First-principles data

r2SCAN gives an interstitial O₂ in amorphous InGaZnO_x (In:Ga:Zn = 10:1:1) (charge -1, as a superoxide ion, with O bonded to In at 2.39 Å, In at 2.56 Å, and O bonded to In at 2.33 Å, In at 2.48 Å) (remark: a learned potential made the glass) a length of the O-O bond of 1.334 Å, a highest harmonic vibrational frequency of the defect atoms (host fixed) of 1135 cm-1 and a Bader charge averaged over those O atoms of -0.43 e.

HSE06-D3(BJ)//r2SCAN+rVV10 with a CCSD(T) cluster correction predicts that the etch step (*Si)CF3 + HF(g) → *SiF + CHF3(g) (HF breaking the last C-Si back bond; once the site has reacted with 2 F2; C in place of the reacting Si atom) on Si(100)-(2×1):F with one F per dimer atom (1.18 nm² cell) (remark: not checked against measurements) has an energy of adsorption before reaction (negative = favourable) of -0.24 eV.

ωB97M-V//ωB97X-D3(BJ) predicts that the gas-phase electron-impact dissociative ionization ScCl₂I + e⁻ → Cl⁺ + ScClI + 2e⁻ (remark: not checked against measurements) has an Eth (thermochemical, 0 K) of 17.96 eV.

harmonic transition-state theory on rev-vdW-DF2 predicts that the reaction IrCl(CO)₃* + AlCl₃* → Ir(CO)₃* + AlCl₄* on the Al/Ir-terminated IrAl(110) surface (remark: this method missed its lab check on barriers; only an estimate, as no saddle converged; further bonds break past the saddle) has a log10 k_fwd (s⁻¹ per site, unit coverages) at 200 °C of 10.0, a log10 k_fwd (s⁻¹ per site, unit coverages) at 300 °C of 10.5, a log10 k_fwd (s⁻¹ per site, unit coverages) at 400 °C of 10.9 and a 300 °C reverse rate constant per site at unit coverages, log10(k/s⁻¹) of 9.6.

PBE0-D3(BJ) on r2SCAN+rVV10 geometries gives one Ar atom in organosilicate glass (SiCOH) with 25% of its bridges as Si-CH₂-Si (Si₃₂C₁₆O₄₈H₃₂ model) (at one cell's lowest site, centred 2.75 Å from the nearest atom of the undisturbed glass, closest contact Ar to H 2.84 Å) (remark: not checked against measurements; the glass is a bond-switching model) an insertion energy (from the gas phase, negative when bound) of -0.25 eV.

harmonic transition-state theory on RPBE//rev-vdW-DF2 predicts that CH₃CH₂CH₂CH₂* → CH₃CH₂CH₂CH* + H* on the Si-terminated tetragonal WSi₂(112) surface (remark: the barrier may be too low, as DFT didn't follow the whole path) has a base-10 logarithm of the forward reaction rate constant in s⁻¹ at 200 °C of -3.8, a base-10 logarithm of the forward reaction rate constant in s⁻¹ at 300 °C of -0.9, a base-10 logarithm of the forward reaction rate constant in s⁻¹ at 400 °C of 1.2 and a 300 °C reverse rate constant per site at unit coverages, log10(k/s⁻¹) of 2.4.

r2SCAN gives Al₀.₆₇Sc₀.₃₃N (wurtzite), Zn content 4.17% and Si content 4.17% of cation sites (stress-free, one quasi-random Al28Sc16Si2Zn2N48 cell) (remark: the same calculation in r2SCAN+rVV10 missed its lab check) a high-frequency dielectric constant perpendicular to the c axis of 5.03 and an electronic contribution-only relative permittivity ε∞,33, 3 ∥ c of 5.27.

rev-vdW-DF2//r2SCAN+rVV10 gives the reaction SiH2* → SiH* + H* (decomposition of an adsorbed fragment; the group's H moves to a surface Ge atom that is bonded to its site) bridging neighbouring atoms of two dimers in one row (Ge and Ge) on otherwise clean 2×1-reconstructed Ge(001) under an in-plane strain of +1.5% (2.64 nm² cell) (remark: r2SCAN+rVV10 missed its lab check on barriers; a state with two lone dangling bonds may have a lower, spin-polarized form) an activation energy barrier (Ea) of 0.75 eV and an Ea,rev of 0.64 eV.